Simulation summary

Compound & Symmetry & Theory & Result \\
\hline
La4Ag3Sb8 & I-42m & r2SCAN+rVV10 & R(450 nm) 46 %; R(550 nm) 42 %; R(633 nm) 38 %; R(650 nm) 38 % \\
La2Au3Zn4Ga & P-4m2 & r²SCAN & bare intraband plasma frequency ħω_p 4.51 eV; minimum unscreened plasma energy over polarizations 2.93 eV; energy of the lowest plasmon mode 12.00 eV; plasmonic FOM (−Re ε/Im ε) at 633 nm 0.58; percentage of solar radiation absorbed by an opaque slab 34 %; visible transmittance T_vis at a film thickness of 10 nm 32 % \\